With r2SCAN meta-GGA, we obtain for Ca6Pt3Ag (P21/m) a mean Bader charge on calcium atoms of 1.30 e, a mean Bader charge on platinum atoms of -2.13 e and a mean Bader charge on silver atoms of -1.42 e. With r2SCAN meta-GGA, we obtain for GdCo2B2 (I4/mmm) a 2p orbital population per B atom (occupied states) of 2.5 and an E_F-referenced center of mass of the occupied B 2p partial DOS of -3.47 eV. With r2SCAN meta-GGA, we obtain for ZrCoAl4 (Pmma) a reflection dip wavelength λ_dip of 490 nm and a dip reflectivity R_dip of 49 %. With r2SCAN meta-GGA, we obtain for CsPtNpO6 (Imma) an atomic volume of 16.4 Å³ per atom. With r2SCAN meta-GGA, we obtain for KBaAsO4 (Pnma) an elastic shear modulus of 20.7 GPa, a modulus of elasticity of 55.0 GPa, a Poisson ratio (ν) of 0.33, a ρ_calc of 4.43 g/cm^3, a bulk modulus under hydrostatic loading of 53.0 GPa and an A^U of 1.7. With r2SCAN meta-GGA, we obtain for BaNiGa3 (Cmcm) a C11 of 86.3 GPa, a C12 of 51.2 GPa, a C13 of 31.5 GPa, a C22 of 101 GPa, a C23 of 52.0 GPa and a C33 of 86.5 GPa. With r2SCAN meta-GGA, we obtain for Pd5Pt5Cu2 (C2/m) an imaginary part of the interband dielectric function at 3 eV of 11 and an imaginary part of the interband dielectric function at 5 eV of 4.5. With r2SCAN meta-GGA, we obtain for URh2Ge2 (I4/mmm) a minimum rhodium–germanium bond distance d_min of 2.46 Å and a minimum uranium–germanium bond distance d_min of 3.19 Å. Calculations on CuNi2GeO6 (R3) with r²SCAN+U yield an elastic shear modulus of 82.8 GPa, a modulus of elasticity of 219 GPa, a Poisson ratio (ν) of 0.32, a ρ_calc of 6.16 g/cm^3, a bulk modulus under hydrostatic loading of 208 GPa and an A^U of 0.16. Calculations on Pd5Zn4In (P4/mmm) with r2SCAN meta-GGA yield a lightness in the CIE L*a*b* color space of 79, a CIELAB a* of 6, a CIE b* of 14 and a colour coordinate C* (CIELAB) of 16. Calculations on NaMn(CN)3 (R-3) with r2SCAN meta-GGA yield a N-site V_zz of -5.69 ×10²¹ V/m², a η of the EFG at N of 0.24, a magnitude of the N quadrupole coupling constant of 2.81 MHz and a maximum nitrogen nuclear quadrupole resonance (NQR) frequency of 2.28 MHz. With r2SCAN meta-GGA, we obtain for CaRhPd (Imma) a 3d-projected local density of states at the Fermi level per eV per calcium atom of 0.11, a 4d-projected local density of states at the Fermi level per eV per rhodium atom of 1.06 and a 4d-projected local density of states at the Fermi level per eV per palladium atom of 0.41. Calculations on Bi3Mg2Sb3O14 (R-3m) with r2SCAN meta-GGA yield a mean Bader atomic volume of bismuth of 17.2 Å^3, a mean Bader atomic volume of magnesium of 5.2 Å^3, a mean Bader atomic volume of antimony of 8.9 Å^3 and a mean Bader atomic volume of oxygen of 13.7 Å^3. With r2SCAN meta-GGA, we obtain for LaHfTaIr2 (I-4m2) a mean Bader charge on lanthanum atoms of 1.50 e, a mean Bader charge on hafnium atoms of 1.52 e, a mean Bader charge on tantalum atoms of 1.11 e and a mean Bader charge on iridium atoms of -2.06 e. With r2SCAN meta-GGA, we obtain for YZrSi (P4/nmm) a bulk modulus under hydrostatic loading of 86.5 GPa. Calculations on ZrIn (I41/amd) with r2SCAN meta-GGA yield a reflectance (λ = 450 nm) of 49 %, a reflectance (λ = 550 nm) of 48 %, a reflectance (λ = 633 nm) of 53 % and a reflectance (λ = 650 nm) of 53 %. With r2SCAN meta-GGA, we obtain for VMoNi6 (Pmm2) a theoretical E_g of 0.00 eV. Calculations on Y2Mg3Ag2 (C2/m) with r2SCAN meta-GGA yield an Y-site V_zz of -2.26 ×10²¹ V/m², a η of the EFG at Y of 0.51, an Ag-site V_zz of -4.79 ×10²¹ V/m² and a η of the EFG at Ag of 0.25. Calculations on Y3Cu2Al4 (C2/m) with r2SCAN meta-GGA yield a C46 of -0.8 GPa. With r²SCAN shifted to the HSE06 gap + SOC, we obtain for FrSnSb (P63mc) a theoretical excess of the optical onset over the energy gap of 0.11 eV, an energy at which direct absorption first reaches 10 per micrometre of 1.63 eV, a direct absorption coefficient at 589 nm of 26 per μm and an ideal solar cell efficiency for a 0.5 μm thick absorber with direct absorption only of 3.4 %. With r²SCAN+rVV10, we obtain for InTcI6 (C2/m) a minimum technetium–iodine bond distance d_min of 2.75 Å and a minimum indium–iodine bond distance d_min of 2.93 Å. With r2SCAN meta-GGA, we obtain for half-Heusler GdNiBi a C11 of 180 GPa, a C12 of 37.9 GPa and a C44 of 41.8 GPa. Calculations on NaAsSe3 (P21) with r2SCAN meta-GGA yield an E_g (r2SCAN, no SOC) of 0.94 eV. With r²SCAN+rVV10, we obtain for C15H8Br2O3 (P-1) a hole effective mass at 12° from the normal to the ab plane of 2.9 m_e, a m_h* (24° from a*) of 6.7 m_e and a hole effective mass at 19° from the b axis of 34 m_e. With r²SCAN+rVV10, we obtain for CsAgTe2 (C2/m) a m_e* of 0.42 m_e. With r2SCAN meta-GGA, we obtain for LiCu3Ru2O6 (C2/m) an atomic volume of 11.1 Å³ per atom. With r2SCAN meta-GGA, we obtain for CaYGa2 (P4/mmm) a lightness in the CIE L*a*b* color space of 83, a CIELAB a* of -1, a CIE b* of -4 and a colour coordinate C* (CIELAB) of 4. With r²SCAN+rVV10, we obtain for C10H9N3O2 (P21) a 2p orbital population per C atom (occupied states) of 2.7, a C 2p-band center vs. VBM (occupied states) of -4.42 eV, a 1s orbital population per H atom (occupied states) of 0.7, a H 1s-band center vs. VBM (occupied states) of -5.57 eV, a 2p orbital population per O atom (occupied states) of 4.7 and an O 2p-band center vs. VBM (occupied states) of -3.12 eV. Calculations on SrCoP2O7 (P21/c) with r²SCAN+U shifted to the HSE06 gap yield an energy at which direct absorption first reaches 1 per micrometre of 5.00 eV, a theoretical excess of the optical onset over the energy gap of 0.04 eV, an energy at which direct absorption first reaches 10 per micrometre of 7.03 eV, a direct absorption coefficient at 589 nm of 0.00 per μm and an ideal solar cell efficiency for a 0.5 μm thick absorber with direct absorption only of 0.0 %. Calculations on DyCo4B4 (P42/nmc) with r2SCAN meta-GGA yield a net non-4f magnetic moment of 0.00 μB per formula unit. Calculations on Sr2Cr2O7 (C2/m) with r²SCAN+U yield a m_h* (23° from a*) of 23 m_e, a hole effective mass at 23° from the c axis of 41 m_e and a m*_h,b of 47 m_e. Calculations on NaRaPS4 (P21/m) with r²SCAN + SOC yield a magnitude of the valence-band spin splitting of 0.00 meV, a valence-band spin-splitting strength α_v of 0.00 eV Å, a CB spin splitting of 0.00 meV and a coefficient α of the linear-in-k spin splitting in the conduction band of 0.00 eV Å.